Computed values

Q: What does PBEsol ΔSCF on r2SCAN+rVV10 geometries give for a surface Hf atom (bonded to 6 O, and to Cl of the adsorbate; 3.0 Å below the adsorbate-free surface's top heavy atom) beside intact adsorbed AlMeCl2 on HfO<sub>2</sub> (amorphous, 6.7 surface OH per nm²) (coverage 0.84 per nm²) (remark: its lab check passed, but had no case like this; one small patch, and a learned potential made the glass; partly dissociated, with a bond stretched by over 18%; its calibration, in a metal, may not carry over; less sure for a transition metal in a compound)?
A: The Hf 4f7/2 binding energy (referenced to the vacuum level of the adsorbate-free surface, calibrated to one measured line) is 20.63 eV.